Computed values

At the DLPNO-CCSD(T)/CBS//B3LYP-D4 plus ωB97M-V/SMD solvation level, hydrolysis of the Si–O bond in the SiO2 cluster model Si(OH)F2-OSiH3 by H2O in aqueous solution (1 further explicit water, in pure water, associative path) (remark: this method missed its lab check; the change with temperature is unreliable) shows a log10 of the Eyring rate per bond in s⁻¹ (80 °C, in pure water) of 0.3 and a log10 of the Eyring rate per bond in s⁻¹ (160 °C, in pure water) of 1.2.

At the r²SCAN molecular dynamics level, the recoil ejection of HfF from the surface of F-modified hydroxylated m-HfO2(-111) (2.3 terminal + 2.3 bridging OH/nm², 3.1 OH/nm² replaced by F) (outward kick normal to the surface on all of HfF including shared ligands, 6 Hf-O and 1 F-Hf bonds to the surface, Hf 2.01 Å below the highest atom, A = 1.31 nm², T = 0 K) (remark: not checked against measurements; may be off, as the trajectory didn't conserve energy well) shows an outward kinetic energy left to the HfFO(OH) once it has escaped (estimated after a recoil of 20.18 eV) of 0.25 eV.